compound  case  theory  remark  molecular adsorption energy (negative if bound) [eV]
amorphous SiO2 with 4.1 OH per nm²  bis(ethylcyclopentadienyl)ruthenium adsorbed on a full inhibitor layer of CF3COOH (bound by CF3COOH + OH* → C2O2F3* + H2O; 3.4 per nm²), 1.45 nm² cell  HSE06-D3(BJ)//r²SCAN+rVV10  not checked against measurements; crowded by its periodic images; one patch of a glass that a learned potential made; the slab has a lower form  -0.68